First-principles data

[PBEsol on HSE06 geometries] bixbyite In2O3 (Ia-3), Zn on In's site, charge +1, spin 1, on the In site with 6 O at a mean 2.19 Å, about C2 symmetry, nucleus: In with 6 O at 2.12 to 2.27 Å, 2.27 Å from the atom with the most spin, mean of 2 alike (remark: a lower, rearranged state exists; the isotropic part lacks core polarization): indium-115 isotropic HFC constant = -29.2 MHz, anisotropic ¹¹⁵In hyperfine interaction constant b (A∥ = a + 2b) = -0.90 MHz
[rev-vdW-DF2] solid In(C5H10NOS)3 (C5H10NOS has SMILES CCN(CC)C(=O)[S-]), molecular crystal, space group P-1, 2 formula units per primitive cell (remark: this method missed its lab check on differences between like compounds): zero-point energy change on sublimation = -5.3 kJ/mol
[optB88-vdW//r2SCAN+rVV10] bare Ru(0001) surface, reaction Hf(MeCp)2Me(OMe) → C14H19HfO* + H* (by C-H scission; Hf(MeCp)2Me(OMe) = methoxo(methyl)bis(methylcyclopentadienyl)hafnium) at a full inhibitor layer of trimethoxy(propyl)silane (bound by Si(nPr)(OMe)3 → SiC6H15O3* + ½ H2; 1.9 per nm²), less one molecule per cell,, 1.57 nm² cell (remark: not checked against measurements; an unconfirmed saddle; other bonds change too): apparent activation energy relative to the separated reactants = -0.47 eV, surface reaction barrier starting from the adsorbed state = 1.13 eV, ΔE_TS, inhibited minus uninhibited surface, each at its best site = 1.11 eV
[HSE06] amorphous Al2O3 on amorphous SiO2, Si atom (bonded to 3 O at 1.53 to 1.55 Å; 2.5 Å from the defect's centre; 5.2 Å into the amorphous SiO2 from the interface) at an O vacancy (charge +1; spin moment 1 μB; 5.9 Å into the amorphous SiO2 from the interface) in a stack (remark: one small model of the interface): IAO atomic charge of silicon in the electronic ground state = 1.94 e
[PBEsol] Nb3S4 (P6_3/m, #176), r2SCAN structure: areal ballistic conductance for transport normal to the (0001) plane = 0.330 ×10¹⁵ S/m², areal ballistic conductance for transport normal to the (10-10) plane = 0.120 ×10¹⁵ S/m², areal ballistic conductance for transport normal to the (11-20) plane = 0.120 ×10¹⁵ S/m², areal ballistic conductance for transport normal to the (10-11) plane = 0.308 ×10¹⁵ S/m²
[harmonic transition-state theory on RPBE//rev-vdW-DF2] the reaction Ni(CH3NC(CH3)NCH2)(Me-amd)* → Ni(Me-amd)* + CH3NC(CH3)NCH2* on Ni/Si-terminated NiSi(111), Me-amd: N,N'-dimethylacetamidinate (remark: the barrier may be far too high, as the path may not begin at the reactant's lowest pose): log10 of the forward rate constant in s⁻¹ at 200 °C = 5.7, log10 of the forward rate constant in s⁻¹ at 300 °C = 7.1, log10 of the forward rate constant in s⁻¹ at 400 °C = 8.2, log10 of the reverse rate coefficient in s⁻¹ per surface site at 300 °C, for unit coverages of the reacting species = 2.2
[RPBE at r2SCAN's lattice] alpha-aluminium oxide, C-for-Al substitution (C_Al), charge -1, C3 symmetry, local vibrational mode: the only one found about its light atoms (remark: its lab check passed, but had no case like this; further local modes may be missing): vibrational frequency in the harmonic approximation = 948 1/cm
[ωB97M-V/SMD//B3LYP-D4] aqueous-phase reaction SiH3-SiH3 + OH⁻ (Si–Si cleavage, Si cluster model), 3 further explicit waters, etchant at 1 mol/L, associative path (remark: this method missed its lab check): Gibbs free energy of association of the separated reactants into the reactant complex at 25 °C = 28.6 kJ/mol, ΔG_TS1 relative to the sum of the isolated reactants (Si–O bond making, T = 25 °C) = 50.4 kJ/mol, Gibbs energy change from the separated reactants to the first intermediate (adduct) at 25 °C = 36.6 kJ/mol, ΔG(TS2, Si–Si cleavage) vs. separated reactants at 25 °C = 39.2 kJ/mol, ΔG(IM2) relative to isolated reactants (bond cleaved, new group on central atom, T = 25 °C) = 22.1 kJ/mol, ΔG(TS3, H transfer) vs. separated reactants at 25 °C = 24.7 kJ/mol
[r2SCAN+rVV10 + SOC] K adatom on a freestanding InSe monolayer (remark: a shallow level, mostly set by the cell's size; depends on the cell's size; such values missed their lab check): transition level ε(0/+) measured from the VBM = 1.71 eV, transition level ε(0/+) measured down from the CBM = 0.34 eV, position of the +1/0 defect transition level relative to E_vac = -4.53 eV
[transition-state theory on HSE06-D3(BJ)//r2SCAN+rVV10] native oxide of tungsten, modeled as amorphous WO3 with 4.1 OH per nm², tetrakis(dimethylamido)hafnium adsorbed on a full inhibitor layer of trimethoxy(propyl)silane (bound by Si(nPr)(OMe)3 + H* → SiC5H13O2* + CH4O; 2.0 per nm²), less one molecule per cell,, 1.46 nm² cell, gas at 10 Pa (remark: not checked against measurements; one patch of a glass that a learned potential made; with estimated vibrations): log10(θ) at adsorption-desorption equilibrium for the intact molecule, 250 °C, reactions ignored = -5.2
[ωB97M-V/SMD//B3LYP-D4] Y–O bond cleavage in Y(OH)2(H2O)-OY(OH)2(H2O) (a cluster model of Y2O3) by H3PO4 in aqueous solution, 3 further explicit waters, etchant at 1 mol/L, a path on which the metal first binds the new group (remark: this method missed its lab check; includes the metal's uptake of water; the metal may hold too few waters; forms with a further bridge, which can be much lower, were left out): Gibbs energy of the fourth intermediate relative to the separated reactants (with the bond whole and a new group other than water on the metal, 25 °C) = -160.8 kJ/mol, free energy of TS5 (Y-O bond breaking) at 25 °C with respect to the separated reactants = -107.8 kJ/mol, G_rel of the product complex (25 °C, reference: infinitely separated reactants) = -114.5 kJ/mol
[HSE06 on r2SCAN geometries] amorphous InGaZnO4, Zn atom (neighbours O at 1.86, 1.88 and 1.98 Å; nearest metal Zn at 2.89 Å; 2.18 Å from the defect) at an O vacancy (charge +1; the missing O was bonded to 2 In, 1 Ga and 1 Zn; nearest metals Zn at 2.2 Å, In at 2.2 Å, In at 2.4 Å, Ga at 2.8 Å and Zn at 3.2 Å) (remark: a learned potential made the glass; it may ionize in a larger cell; this form is never the stable one in HSE06): site-projected s spin magnetisation (PAW sphere) = 0.009 electrons, p-orbital spin population in the atom's PAW sphere = 0.011 electrons, spin-up minus spin-down d occupation in the atom's PAW sphere = 0.008 electrons
[harmonic transition-state theory on optB88-vdW//rev-vdW-DF2] the reaction Mo(NH3)I* → Mo(NH2)I* + H* on Mo/N-terminated β-Mo2N(001) (remark: the same calculation in rev-vdW-DF2 missed its lab check on barriers): log10 of the forward rate constant in s⁻¹ at 200 °C = 5.4, log10 of the forward rate constant in s⁻¹ at 300 °C = 6.5, log10 of the forward rate constant in s⁻¹ at 400 °C = 7.3
[transition-state theory on optB88-vdW//r2SCAN+rVV10] amorphous Si3N4, surface groups: 4.3 NH2/nm² + 4.3 NH/nm², dicarbonyl(cyclopentadienyl)(ethyl)ruthenium adsorbed on a full inhibitor layer of acetic acid (bound by AcOH + NH2* → C2H3O2* + NH3; 4.3 per nm²), 1.16 nm² cell, gas at 10 Pa (remark: not checked against measurements; one patch of a glass that a learned potential made; the slab has a lower form; with estimated vibrations): log10(θ) at adsorption-desorption equilibrium for the intact molecule, 250 °C, reactions ignored = -4.9
[HISS] Cl on O's site in amorphous In-Ga-Zn oxide (In:Ga:Zn = 5:1:6), mean over sites, Fermi level at the conduction band minimum, against ½Cl2 and ½O2 (remark: a learned potential made the glass; not checked against measurements; some sites trap no further electrons): formation energy in charge state +1 = 1.75 eV
[HSE06 on r2SCAN geometries] amorphous Ga2O3, Ga atom (bonded to 5 O; to 4 O without the defect; 3.81 Å from the defect) at an O vacancy holding one H (charge -1; as H on metal; the missing O was bonded to 3 Ga; nearest metals Ga at 1.7 Å, Ga at 1.9 Å, Ga at 2.3 Å, Ga at 3.4 Å and Ga at 3.6 Å) (remark: such values missed their lab check; a learned potential made the glass; metals trap two of the electrons, and in HSE06 such forms are almost never as stable as charge +1): C_Q (e²qQ/h) of ⁷¹Ga = 10.5 MHz